First-principles data

| Compound | Space group | System | Functional | Remark | Result |
|---|---|---|---|---|---|
| (001)-oriented PdAu6In2 surface | C2/m, monoclinic | 8.0 Å film | DFT-LDA | doubtful: it includes the strain energy of another functional's geometry | γ_surf 1.5 J/m2 |
| Ti3SiC | Cmcm | - | DFT (PBEsol) | - | cell parameter a 3.120 Å; unit-cell parameter b 10.34 Å; c 8.201 Å |